* ScAl₃S₄F₄ [P3m1], same cell size and shape as Al₃GaS₄F₄: GAM (remark: doubtful) electron band mass 1.31 m_0
* LiOsF₆ [R-3]: SevenNet-0 (machine-learned potential) E_form -2.08 eV atom⁻¹
* SrPdCuZn [R3m]: r2SCAN D(E) averaged from about 0.2 eV below to about 0.2 eV above EF 0.381 states/eV per atom, average Fermi velocity 6.906 10⁵ m/s
* NbMoAgAl₅ [Pmm2]: BEEF-vdW E_form -0.25 eV atom⁻¹
* Gd2MnIr4As3 [P-4m2]: r2SCAN magnetic moment per atom 1.80 μ_B/atom
* MgLu₂S₃ [P-3m1]: TM V/N 18.7 Å^3/atom
* FeSbO₄ [I4₁md], -1.2% isotropic strain within the (001) plane: HSE03 computed Eg 2.59 eV
* Au₃BiSe₄ [I-42m]: vdW-DF-cx (remark: doubtful: it includes the strain energy of another functional's geometry) E_form 0.22 eV atom⁻¹
* NbRu₂Pt [P4/mmm]: LAK computed Eg 0.00 eV
* CoPt₂Cu₂ [P-3m1]: r2SCAN D(E) averaged from about 0.2 eV below to about 0.2 eV above EF 0.671 states/eV per atom, spin polarization P close to the Fermi level -49.30 %, highest spin magnetic moment among all atomic sites 2.077 μ_B
* TiSnTaS₆ [P3m1], [11-20] axis strained uniaxially by -0.5%: rVV10 V/N 21.0 Å^3/atom
* VZrPt₂S₈ [P3m1], under an applied pressure of 1.5 GPa: HSE06+D3(BJ) highest spin magnetic moment among all atomic sites 1.264 μ_B
* In₃Al₃As₂Sb₄ [P3m1], same cell size and shape as Ga₃Al₃As₂Sb₄: PBEsol polycrystalline shear modulus in the Voigt-Reuss-Hill approximation 22.55 GPa, modulus of elasticity (Hill average) 61.77 GPa, C11 111.3 GPa, C12 68.56 GPa, C13 53.63 GPa, C33 137.5 GPa
* CoSnO₃ [R-3]: PBEsol V/N 11.2 Å^3/atom
* Sc₂PdSb₃ [P-4m2], -1.5% isotropic strain within the (001) plane: PBEsol+DMFT maximum PM-phase persistent d-shell moment 0.015 μ_B, largest instantaneous d-shell moment m_inst 0.687 μ_B, quasiparticle mass enhancement 1/Z 1.004
* Cd₆S₂SeTe₃ [P3m1]: HSE06 computed Eg 0.86 eV